Calculated properties

formula  case  theory  remark  result
α-AlF3(01-12) with one added AlF3 unit  ligand transfer F* + AlCl(CH3)2 → CH3* + AlFCl(CH3), which hands CH3 to the added Al atom (originally bonded to 5 F; already with 1 CH3 in place of as many F), 1.92 nm² cell  RPBE//r2SCAN+rVV10  r2SCAN+rVV10 missed its lab check on barriers; a higher saddle may lie on the way; a lower path may exist; the barrier may be largely the molecule's release from another site; the saddle covers only part of the step  activation barrier (from the adsorbed state) 1.39 eV; transition-state energy (relative to the separated reactants) 0.41 eV; reverse barrier (from the adsorbed products) 1.98 eV; overall barrier (largest rise from any state to a later one, desorption included) 1.67 eV
non-crystalline Ta<sub>2</sub>O<sub>5</sub>  reaction Ta-O + H2S → Ta-SH + H-O of one molecule with one Ta-O bond, reaction at the bond whose TS lies lowest of those examined  r2SCAN on r2SCAN+rVV10 geometries  barely checked against measurements; a learned potential made the glass; probably about 0.2 eV too low, to judge by coupled cluster on molecules; the search is unsure in glasses with a metal; not counting bonds whose product is barely a minimum; the attacked bond doesn't fully break; a higher saddle may lie on the way; includes the molecule's move from another atom, where it may react more easily  activation barrier (from the molecule's lowest state beside the bond) 0.76 eV
α-quartz SiO2(10-10) with 7.6 vicinal silanols per nm²  reaction O-H* + SiH3(NiPr2) → O-SiH3* + HNiPr2 (first ligand exchange), 1.31 nm² cell  HSE06-D3(BJ)//r2SCAN+rVV10  r2SCAN+rVV10 missed its lab check on barriers  activation barrier (from an intermediate) 0.11 eV; transition-state energy (relative to the separated reactants) -0.62 eV; reverse barrier (from the adsorbed products) 0.40 eV; overall barrier (largest rise from any state to a later one, desorption included) 0.36 eV
Ge(110), with one F on each top Ge atom  etch step (*Ge)(*GeF)GeF2 + HF(g) → (*GeF)GeF3 + *GeH (HF breaking the Ge-Ge back bond; once the site has reacted with 1 F2), 1.36 nm² cell  rev-vdW-DF2//r2SCAN+rVV10  r2SCAN+rVV10 missed its lab check on barriers  activation barrier (from the adsorbed state) 1.09 eV; transition-state energy (relative to the separated reactants) 0.71 eV; reverse barrier 1.04 eV
amorphous Si<sub>3</sub>N<sub>4</sub> surface terminated with 4.3 NH<sub>2</sub> and 4.3 NH per nm²  etch step (*N)2SiF2 + HF(g) → (*N)SiF3 + *NH (HF breaking the Si-N back bond; once the site has reacted with 1 HF), Si site with initial bond lengths Si-F 1.59, 1.61 Å and Si-N 1.73, 1.75 Å, breaking the 1.73 Å bond, 1.16 nm² cell  rev-vdW-DF2//r2SCAN+rVV10  r2SCAN+rVV10 missed its lab check on barriers; a proton is already shared or passed in the adsorbed state; its edge-sharing tetrahedra may be unusually reactive; one patch of a glass that a learned potential made; one site of one small amorphous model; the surface is metastable, as it has a lower form  activation barrier (from the adsorbed state) 1.43 eV
H/Si(001)-(2×1), H-covered everywhere but the reaction site  reaction GeH3Cl(g) → GeH3* + Cl* (dissociative adsorption) at neighbouring atoms of two dimers in one row (bare Si and bare Si), surface cell area 2.36 nm²  ωB97M-V//r2SCAN+rVV10  r2SCAN+rVV10 missed its lab check on barriers  activation barrier (from the adsorbed state) 0.22 eV; transition-state energy (relative to the separated reactants) -0.58 eV; reverse barrier 2.72 eV; overall barrier (largest rise from any state to a later one) 0.22 eV
non-crystalline GeSe<sub>2</sub>  reaction Ge-Se + H2S → Ge-SH + H-Se of one molecule with one Ge-Se bond, typical-bond average, N = 3  PBE0-D3(BJ) on r2SCAN+rVV10 geometries  barely checked against measurements; a learned potential made the glass; probably about 0.2 eV too low, to judge by coupled cluster on molecules  activation barrier (from the molecule's lowest state beside the bond) 0.79 eV
(0001) surface of LaF<sub>3</sub>  ligand transfer F* + SiI4 → I* + SiFI3, which hands I to a top La atom (originally bonded to 9 F), surface unit cell of 1.33 nm²  RPBE//r2SCAN+rVV10  r2SCAN+rVV10 missed its lab check on barriers; other bonds change too  activation barrier (from the adsorbed state) 0.88 eV; transition-state energy (relative to the separated reactants) 1.26 eV; reverse barrier (from the adsorbed products) 1.22 eV; overall barrier (largest rise from any state to a later one, desorption included) 1.26 eV
bare α-Al2O3(0001)  reaction SiH2Cl2 → SiH2Cl* + Cl* (dissociative adsorption), 1.37 nm² cell  RPBE//r2SCAN+rVV10  r2SCAN+rVV10 missed its lab check on barriers  activation barrier (from the adsorbed state) 0.19 eV; transition-state energy (relative to the separated reactants) 0.20 eV; reverse barrier 1.15 eV
amorphous ZrSiO4  reaction Si-O + H2 → Si-H + H-O of one molecule with one Si-O bond, mean over 3 typical bonds  r2SCAN+rVV10  barely checked against measurements; a learned potential made the glass; probably about 0.2 eV too low, to judge by coupled cluster on molecules; the search is unsure in glasses with a metal; at some sites the attacked bond doesn't fully break; at some sites it includes the molecule's move from another atom, where it may react more easily  activation barrier (from the molecule's lowest state beside the bond) 2.35 eV
Si0.5Ge0.5(100)-(2×1), with one H on each dimer atom  etch step (*Si)Ge(OH)3 + H2O(g) + H2O(g) → *SiH + Ge(OH)4(g) + H2O(g) (H2O breaking the last Ge-Si back bond, with a second H2O as the proton's relay; once the site has reacted with 2 H2O), at the Ge that starts bonded to O at 1.78, O at 1.79, O at 1.80 and Si at 2.40 Å, whose 2.40 Å bond breaks, 1.22 nm² cell  HSE06-D3(BJ)//r2SCAN+rVV10 with a CCSD(T) cluster correction  r2SCAN+rVV10 missed its lab check on barriers; one random arrangement of the alloy; the relay never takes the proton  activation barrier (from the adsorbed state) 2.17 eV; transition-state energy (relative to the separated reactants) 1.32 eV
bare GaAs(110)  etch step CH3F(g) → CH3 (on 1 As) + F (on 1 Ga) (CH3F breaking its C-F bond), 1.35 nm² cell  rev-vdW-DF2//r2SCAN+rVV10  not checked against measurements  activation barrier (from the adsorbed state) 0.65 eV; transition-state energy (relative to the separated reactants) 0.31 eV; reverse barrier 1.67 eV; overall barrier (largest rise from any state to a later one) 0.65 eV